We ran HISS on the V_O-P_Si complex in alpha-quartz silica (net spin 0 μB at charge +3 and 1 μB at charge +2, in a metastable form at charge +3) (remark: the pair isn't bound at some charges; an unsure charge correction; this method missed its lab check) and found that its (3+/2+) charge transition level above the VBM is 0.96 eV and its (3+/2+) charge transition level below the CBM is 8.02 eV.

When PtCl2(CO) + H2 → PtH2Cl2(CO) (gas phase, oxidative addition) is calculated with PBE0-D3(BJ)//ωB97X-D3(BJ) (remark: the same calculation in ωB97M-V missed its lab check on transition metals' reaction enthalpies; a species has a lower, rearranged form), the ΔH_rxn at 298 K is -8.5 kJ mol⁻¹.

When Pt_i in β-silicon nitride (charge +1, spin 1/2, about Ci symmetry, nucleus: Pt with 6 N at 2.40 to 2.67 Å, part of the defect and with the most spin) is calculated with DD-PBE0 on HSE06 geometries (remark: transition-metal guests' couplings missed their lab check; much of the isotropic part may be the PAW potential's error; the orbital term is left out, and may be large), the isotropic ¹⁹⁵Pt hyperfine coupling constant A_iso is -2393 MHz.

When a free-standing 1.28 nm diameter [110] nanowire of Al (space group Fm-3m) (23 atoms per repeat) is calculated with PBEsol on rescaled r2SCAN geometries (remark: not checked against measurements), the excess energy with respect to bulk at 0 K is 0.352 eV/atom and the excess energy per unit nominal surface area at 0 K is 1.12 J m-2.

When an O atom (bonded to 2 In and 1 Ga at 1.82 to 2.15 Å) in amorphous InGaZnO4 (a-InGaZnO4) (defect-free, quenched sample 4) is calculated with LAK on r2SCAN geometries (remark: such values missed their lab check; a learned potential made the glass), the ¹⁷O quadrupole coupling C_Q (eQV_zz/h) is 4.63 MHz.

We ran transition-state theory on ωB97M-V//r2SCAN+rVV10 on the reaction SiH2CH3* + H* → SiH2* + CH4(g) (elimination from an adsorbed fragment; the group's CH3 leaves with the other site's H) at the two atoms of one dimer (Si-SiH2CH3 and Si-H) on otherwise H-covered Si(001)-2×1 (2.36 nm² cell) (remark: not checked against measurements; may be too high, as the path was followed without spin) and found that its lg(k/s⁻¹) at 400 °C is -9.8, its lg(k/s⁻¹) at 600 °C is -4.6, its lg(k/s⁻¹) at 800 °C is -1.3 and its lg(k/s⁻¹) at 1000 °C is 0.9.

We ran DFT-r2SCAN on calcium and tantalum co-doped AlN, hexagonal BN-like polymorph with planarity enforced, 25% and 12.5% of cation sites respectively (stress-free, one quasi-random Al30Ca12Ta6N48 cell) (remark: not checked against measurements) and found that its lattice parameter a is 3.549 angstrom and its lattice constant c is 4.341 angstrom.

When *(CH3)2NNH2 + *O → *CH3N(CH2)NH2 + *OH on W(110) is calculated with harmonic transition-state theory on r2SCAN+rVV10//rev-vdW-DF2 (remark: the same calculation in rev-vdW-DF2 missed its lab check on barriers), the log10 of the forward rate constant in s⁻¹ at 200 °C, per site at unit coverages is -1.8, the log10 of the forward rate constant in s⁻¹ at 300 °C, per site at unit coverages is 0.7, the log10 of the forward rate constant in s⁻¹ at 400 °C, per site at unit coverages is 2.4 and the log10 kb (s⁻¹ per site, unit coverages) at 300 °C is 3.7.